We ran PBEsol on titanium monoselenide (TiSe) (P6<sub>3</sub>/mmc) (lattice parameters set to TiS values) and found that its D(E) averaged from about 0.2 eV below to about 0.2 eV above E<sub>F</sub> is 0.470 states/eV per atom. We ran PBE on PdFe<sub>2</sub> (P6<sub>3</sub>/mmc) and found that its D(E) averaged from about 0.2 eV below to about 0.2 eV above E<sub>F</sub> is 1.060 states/eV per atom, its degree of spin polarisation around E<sub>F</sub> is -75.50 % and its largest atomic spin magnetic moment is 2.954 μ_B. We ran PBE on Ag<sub>2</sub>BiSb (P-6m2) and found that its D(E) averaged from about 0.2 eV below to about 0.2 eV above E<sub>F</sub> is 0.435 states/eV per atom and its mean carrier speed at the Fermi energy is 7.920 10⁵ m/s. When SnSSe (P6<sub>3</sub>mc) (under 1 GPa) is calculated with rev-vdW-DF2, the D(E) averaged from about 0.2 eV below to about 0.2 eV above E<sub>F</sub> is 0.402 states/eV per atom. When DyScTe<sub>2</sub> (R-3m) is calculated with SCAN, the D(E) averaged from about 0.2 eV below to about 0.2 eV above E<sub>F</sub> is 1.082 states/eV per atom, the mean carrier speed at the Fermi energy is 2.505 10⁵ m/s, the degree of spin polarisation around E<sub>F</sub> is -53.37 % and the largest atomic spin magnetic moment is 4.348 μ_B. When B1 indium nitride (under 3 GPa) is calculated with PBE, the D(E) averaged from about 0.2 eV below to about 0.2 eV above E<sub>F</sub> is 0.017 states/eV per atom. When HfSnTe3S (Pm, #6) is calculated with rev-vdW-DF2 (remark: doubtful), the D(E) averaged from about 0.2 eV below to about 0.2 eV above E<sub>F</sub> is 0.222 states/eV per atom. When IrCuAl<sub>2</sub> (P4mm) is calculated with revTPSS, the D(E) averaged from about 0.2 eV below to about 0.2 eV above E<sub>F</sub> is 0.405 states/eV per atom and the mean carrier speed at the Fermi energy is 4.259 10⁵ m/s. When WSnTe<sub>4</sub> (P3m1) is calculated with r²SCAN+rVV10, the D(E) averaged from about 0.2 eV below to about 0.2 eV above E<sub>F</sub> is 0.430 states/eV per atom. We ran WC on Ba<sub>2</sub>TiFeO<sub>6</sub> (P4/mmm) and found that its D(E) averaged from about 0.2 eV below to about 0.2 eV above E<sub>F</sub> is 0.156 states/eV per atom, its degree of spin polarisation around E<sub>F</sub> is -33.27 % and its largest atomic spin magnetic moment is 2.802 μ_B. We ran PBE on MgFe<sub>2</sub>B<sub>2</sub> (I4/mmm) (lattice parameters set to LuFe<sub>2</sub>B<sub>2</sub> values) and found that its D(E) averaged from about 0.2 eV below to about 0.2 eV above E<sub>F</sub> is 0.455 states/eV per atom, its degree of spin polarisation around E<sub>F</sub> is -1.56 % and its largest atomic spin magnetic moment is 1.539 μ_B. We ran PBEsol on Pd<sub>2</sub>NiPtGe<sub>4</sub> (Pm) (biaxial ε<sub>∥</sub> = -0.8%, (001) plane) and found that its D(E) averaged from about 0.2 eV below to about 0.2 eV above E<sub>F</sub> is 0.327 states/eV per atom, its energy relative to the unstrained structure is 1.316 meV atom⁻¹ and its avg. in-plane stress (+ = tension) is -1.621 GPa. We ran PBE on Ti<sub>2</sub>HfCN<sub>2</sub> (Imm2) and found that its D(E) averaged from about 0.2 eV below to about 0.2 eV above E<sub>F</sub> is 0.363 states/eV per atom. We ran SCAN on GeSi2C2Sn (Cm) (-1% uniaxial strain along [001]) and found that its D(E) averaged from about 0.2 eV below to about 0.2 eV above E<sub>F</sub> is 0.076 states/eV per atom. When MgCuO2 (P-6m2, #187) is calculated with revPBE, the D(E) averaged from about 0.2 eV below to about 0.2 eV above E<sub>F</sub> is 0.461 states/eV per atom and the mean carrier speed at the Fermi energy is 2.880 10⁵ m/s. We ran rev-vdW-DF2 on TiMo7 (C2/m) (-2% uniaxial strain along [001]) and found that its D(E) averaged from about 0.2 eV below to about 0.2 eV above E<sub>F</sub> is 0.523 states/eV per atom.